Calculated properties

1. tetragonal AuCuHg2 in P4/mmm, no. 123: MS0 (remark: doubtful: the cell and its end members may not have kept one structure) enthalpy of mixing ΔH_mix from the Pm-3m end members Au3Cu and Hg3Cu 0.673 meV per atom